Sn2Au3Ni3 (space group Pm) | MACE-MPA-0 (machine-learned potential) (remark: without LO-TO splitting) | highest optical phonon frequency at Γ 195 cm-1
GaBNP (space group P-6m2), -1% biaxial strain in the (0001) plane | DFT (LDA) (remark: without LO-TO splitting) | highest optical phonon frequency at Γ 1025 cm-1
AlGaLu2O6 (space group R3), on the lattice of In2GaAlO6 | MACE-MPA-0 (machine-learned potential) (remark: without LO-TO splitting) | highest optical phonon frequency at Γ 659 cm-1
AlInCu2O4 (space group P-3m1), -1% biaxial strain in the (10-10) plane | DFT (PBEsol) (remark: without LO-TO splitting) | highest optical phonon frequency at Γ 768 cm-1